According to HSE06 on r2SCAN+rVV10 geometries, a 5-layer stack of MoS2 in AbA BcB CbC BcB AbA stacking (stacking written from the bottom layer up, anion sites capitalized) (remark: not checked against measurements) has an E_CBM(K) − E_vac (top side) of -4.214 eV, a contribution of layer 1 from the bottom to the conduction band minimum of 50 %, a contribution of layer 2 from the bottom to the conduction band minimum of 0.00 %, a contribution of layer 3 from the bottom to the conduction band minimum of 0.00 %, a contribution of layer 4 from the bottom to the conduction band minimum of 0.00 % and a contribution of layer 5 from the bottom to the conduction band minimum of 50 %.
At the HSE06 on r2SCAN+rVV10 geometries level, a 5-layer stack of WSe2 in AbA CaC BcB CbC BcB stacking (stacking written from the bottom layer up, anion sites capitalized) (remark: not checked against measurements) shows an E_CBM(0.53 Γ→K) − E_vac (top side) of -3.610 eV, a contribution of layer 1 from the bottom to the conduction band minimum of 2 %, a contribution of layer 2 from the bottom to the conduction band minimum of 12 %, a contribution of layer 3 from the bottom to the conduction band minimum of 33 %, a contribution of layer 4 from the bottom to the conduction band minimum of 37 % and a contribution of layer 5 from the bottom to the conduction band minimum of 15 %.